DFT results

Crystal  Symmetry  System  Theory  Film's refractive index n at 532 nm  Film's extinction coefficient k at 532 nm
monoclinic Ga₂Te₃ (gallium(III) telluride)  Cc  gap: G0W0, wavelength: 532, pitch: 239, height: 266  r2SCAN with the gap of G0W0 from r2SCAN, with independent particles  3.83  0.49